formula & space group & system & theory & remark & result \\
\hline
Cd2TiSiO6 & P4/mmm & - & PBE & doubtful: the gap is so narrow that the bands may be inverted & hole effective mass (harmonic mean over directions) 1.444 m_e \\
BiS$_3$Sb & C2, no. 5 & (100) in-plane biaxial strain of +3.6% & PBE & - & hole effective mass (harmonic mean over directions) 1.173 m_e; strain energy per atom 7.269 meV/atom; avg. in-plane stress (+ = tension) 1.147 GPa \\
Br$_3$Li$_6$N & I4/m, no. 87 & - & r2SCAN & - & hole effective mass (harmonic mean over directions) 2.688 m_e \\
La$_2$O$_6$PbZr & R$\bar{3}$, no. 148 & - & PBE & - & hole effective mass (harmonic mean over directions) 0.945 m_e \\
Al$_3$As$_5$GaIn & R3m, no. 160 & (0001) in-plane biaxial strain of +0.75% & PBE & - & hole effective mass (harmonic mean over directions) 0.123 m_e; strain energy per atom 1.182 meV/atom; avg. in-plane stress (+ = tension) 1.007 GPa \\
B$_5$GaN$_3$P$_3$ & Amm2, no. 38 & - & PBEsol+D3 & - & hole effective mass (harmonic mean over directions) 0.168 m_e \\
Hf2SiGeO8 & Imm2 & - & PBEsol & - & hole effective mass (harmonic mean over directions) 1.705 m_e \\
SnSi3O8 & C2 & - & WC & doubtful & hole effective mass (harmonic mean over directions) 4.612 m_e \\
HfS$_8$Zr$_3$ & P1, no. 1 & uniaxially strained by -0.8% along [100] & GFN1-xTB (tight binding) & - & hole effective mass (harmonic mean over directions) 0.696 m_e; strain energy per atom 0.339 meV/atom; uniaxial normal stress (compression negative) -0.651 GPa \\
Ga$_3$InSSe$_3$ & P3m1, no. 156 & at 3 gigapascals & r2SCAN+D3(BJ) & - & hole effective mass (harmonic mean over directions) 0.267 m_e \\
Ga$_3$InP$_4$ & R3m, no. 160 & +2.4% biaxial (11$\bar{2}$0) strain at constant perpendicular cell length & r2SCAN+rVV10 & - & hole effective mass (harmonic mean over directions) 0.242 m_e \\
Br$_4$CMg$_4$ & I4/mmm, no. 139 & - & r2SCAN & doubtful & hole effective mass (harmonic mean over directions) 0.520 m_e \\